{"formula": "Cs₁₆Ag₈Bi₇AuCl₄₈", "sg": "I4/mmm", "xc": "r2SCAN meta-GGA", "cell volume per atom [Å³/atom]": 31.3}
{"formula": "EuGe15SiTe31", "sg": "P1", "xc": "r2SCAN+rVV10", "cell volume per atom [Å³/atom]": 33.4}